At the HSE06 level, the (001) surface of CoNi2 [Immm] (7.3 Å film) (remark: doubtful: the cells may be in different spin or electronic states, so their differences needn't come from the stated change) shows a near-Fermi-level density of states (DOS, window half-width ≈ 0.2 eV) of 0.329 states/eV per atom, a spin polarization near the Fermi level of -26.79 % and a highest spin moment of any atom of 2.127 μB.

According to AM05, lanthanum yttrium boride (LaY2B6) [R-3m] has a calculated electronic band gap of 0.00 eV.

According to LDA, Ti6SiC2F6 [P-31m] has a calculated electronic band gap of 0.00 eV.

According to r2SCAN, a barium-for-calcium substitution (next to 5 Ca, 8 Mg and 1 Sc) in Ca3Mg4Sc intermetallic [P4/mmm] (1 out of 12) has a near-Fermi-level density of states (DOS, window half-width ≈ 0.4 eV) of 0.830 states/eV per atom.

At the PET-OMAD-S (machine-learned potential) level, HfAuAg [P4/nmm] shows a bulk modulus K of 132 GPa.

According to HSE06, a neutral native carbon interstitial in hafnium tantalum niobium carbide (Hf2Ta3NbC6) [P-1] (24-site supercell) has a near-Fermi-level density of states (DOS, window half-width ≈ 0.4 eV) of 0.236 states/eV per atom.

At the r²SCAN+D3(BJ) level, an antimony-for-tungsten substitution (site 3 of 3) in S4 Se4 Ta1 W3 [Pm] (1 out of 6) shows a near-Fermi-level density of states (DOS, window half-width ≈ 0.4 eV) of 0.351 states/eV per atom.

According to PBEsol, lithium magnesium cadmium arsenide (Li2MgCdAs2) [P-4m2] has a bulk modulus K of 51 GPa.

At the r2SCAN level, the (110) face of Zr3Pd2Al intermetallic [P4/mmm] (8.5 Å thick) shows a near-Fermi-level density of states (DOS, window half-width ≈ 0.2 eV) of 1.126 states/eV per atom.

At the LDA level, titanium tantalum silicide (Ti2Ta3Si4) [P2_1/c] shows a near-Fermi-level density of states (DOS, window half-width ≈ 0.4 eV) of 0.452 states/eV per atom.

According to HSE06, S1 Se4 Sn4 [Cm] has a near-Fermi-level density of states (DOS, window half-width ≈ 0.4 eV) of 0.362 states/eV per atom.

At the PET-OMat-S (machine-learned potential) level, Al4 Ga4 N7 O1 [R3m] (middle dopant pair) shows an energy of the pair relative to the two isolated defects of 1.816 eV.

At the PET-OMat-S (machine-learned potential) level, Co2PtNi3 intermetallic [Amm2] shows a formation energy per atom of -0.01 eV per atom.

At the PBEsol level, the (110) face of Pd4NiAl5 intermetallic [P4/mmm] (4.2 Å thick) shows an E_surf of 1.52 J m-2.

At the r2SCAN level, the (100) face of titanium tin nitride (Ti3Sn2N5) [C2/m] (20.0 Å thick) (remark: doubtful: it includes the strain energy of another functional's geometry) shows an E_surf of -1.65 J m-2.

At the r2SCAN level, lithium manganese antimonide (LiMnSb) [P4/nmm] shows a highest spin moment of any atom of 4.345 μB.

According to LDA, the (010) face of Cd1 S2 Se2 Zn3 [Cm] (4.0 Å thick) has an electron affinity of 3.38 eV.

At the PBEsol+SOC level, titanium manganese oxide (TiMn2O6) [P-31m] (remark: not the ground state) shows a highest spin moment of any atom of 2.643 μB and a maximum on-site orbital magnetic moment (absolute value) of 0.020 μB.

At the DD-RSH-CAM level, a neutral O interstitial in AlB4N5 [I-4] (30-atom cell) shows a calculated largest spacing between adjacent energy levels near the Fermi level of 6.251 eV and a calculated HOMO-LUMO gap of 6.251 eV.

At the PBEsol level, Hf2Mn3Ge [P63/mmc] shows a calculated electronic band gap of 0.00 eV.

According to PET-OMat-S (machine-learned potential), strontium palladium silicide (SrPdSi) [P2_13] has a mean atomic volume of 23.8 Å³ per atom.

At the LDA level, an iridium-for-zinc substitution in zinc selenide (ZnSe) (1 out of 16) shows a net magnetic moment of the simulation cell (spin only) of 3 μB and a highest spin moment of any atom of 1.441 μB.

At the HSE06 level, Bi1 C2 In1 Nb4 [P-6m2] (remark: doubtful: it includes the strain energy of another functional's geometry) shows a formation energy per atom of -0.44 eV per atom.

According to HSE06, the (001) face of Hf6CuZn5 intermetallic [Immm] (6.9 Å thick) has a calculated electronic band gap of 0.00 eV.